r²SCAN+rVV10 run on Fr3HI2 (P-3m1) finished: mean Bader charge on francium atoms = 0.80 e, mean Bader charge on hydrogen atoms = -0.77 e, mean Bader charge on iodine atoms = -0.81 e
r2SCAN run on Pb2(BO3)Br (P321) finished: mean Bader charge on lead atoms = 1.40 e, mean Bader charge on boron atoms = 2.41 e, mean Bader charge on oxygen atoms = -1.49 e, mean Bader charge on bromine atoms = -0.74 e